orthorhombic Ti3AlN (No. 63) by DFT (LDA) => mass per unit volume 4.64 g/cc, energy above the lowest-energy combination of other phases -14 meV per atom, total density of states (TDOS) at EF 0.59 per eV per atom
monoclinic La24Al7RhO48 (No. 8) by DFT-PBEsol => mass per unit volume 5.96 g/cc, energy above the lowest-energy combination of other phases 60 meV per atom
triclinic MnGa7Si8O28 (No. 1) by DFT-r2SCAN => mass per unit volume 4.19 g/cc, energy above the lowest-energy combination of other phases 41 meV per atom, cohesive energy per atom 5.74 eV/atom
cubic CaHf3N4 (No. 221) by DFT-r2SCAN => mass per unit volume 10.93 g/cc, cohesive energy per atom 6.82 eV/atom, total density of states (TDOS) at EF 0.182 per eV per atom
orthorhombic LaNi3B (No. 74) by DFT-r2SCAN => mass per unit volume 7.55 g/cc, energy above the lowest-energy combination of other phases -37 meV per atom, cohesive energy per atom 5.25 eV/atom, total density of states (TDOS) at EF 0.52 per eV per atom
tetragonal MgIn2Te4 (No. 82) by r²SCAN+rVV10 => mass per unit volume 5.15 g/cc, cohesive energy per atom 3.05 eV/atom [expt.: MgIn2Te4 (β-Cu2HgI4 type, I-42m): density = 5.39 g/cm³]
Ra2As2O7 (P-1) by DFT-r2SCAN => mass per unit volume 6.07 g/cc, energy above the lowest-energy combination of other phases -8 meV per atom, cohesive energy per atom 4.82 eV/atom
orthorhombic MnFe14Ga (No. 65) by DFT-r2SCAN => mass per unit volume 7.85 g/cc, energy above the lowest-energy combination of other phases 37 meV per atom, cohesive energy per atom 4.46 eV/atom, total density of states (TDOS) at EF 0.71 per eV per atom
tetragonal Ta2Pd9Ag (No. 139) by DFT-r2SCAN => mass per unit volume 12.90 g/cc, energy above the lowest-energy combination of other phases 22 meV per atom, cohesive energy per atom 5.01 eV/atom, total density of states (TDOS) at EF 0.32 per eV per atom
monoclinic Sc5HfN4 (No. 12) by DFT-r2SCAN => mass per unit volume 5.46 g/cc, energy above the lowest-energy combination of other phases 49 meV per atom, cohesive energy per atom 6.28 eV/atom, total density of states (TDOS) at EF 0.33 per eV per atom
orthorhombic FeSb3O6 (No. 36) by r²SCAN+U => mass per unit volume 5.28 g/cc, energy above the lowest-energy combination of other phases 163 meV per atom
Ir2Ga5 (C2/c) by DFT-r2SCAN => mass per unit volume 10.71 g/cc, energy above the lowest-energy combination of other phases 22 meV per atom, cohesive energy per atom 4.48 eV/atom, total density of states (TDOS) at EF 0.15 per eV per atom
Mg2GeO4 (Fd-3m) by r²SCAN+rVV10 => mass per unit volume 4.41 g/cc, energy above the lowest-energy combination of other phases -21 meV per atom, cohesive energy per atom 5.35 eV/atom [expt.: density = 4.389 g/cm³ (spinel, single crystal, 298 K)]
triclinic Ba2Zr3VF20 (No. 1) by DFT-r2SCAN => mass per unit volume 4.20 g/cc, energy above the lowest-energy combination of other phases 36 meV per atom, cohesive energy per atom 5.59 eV/atom
tetragonal Ti2ZnGa (No. 123) by DFT-r2SCAN => mass per unit volume 6.17 g/cc, energy above the lowest-energy combination of other phases 11 meV per atom, cohesive energy per atom 3.84 eV/atom, total density of states (TDOS) at EF 0.29 per eV per atom
orthorhombic PbRu3O8 (No. 71) by DFT-r2SCAN => mass per unit volume 7.73 g/cc, energy above the lowest-energy combination of other phases 78 meV per atom, cohesive energy per atom 4.80 eV/atom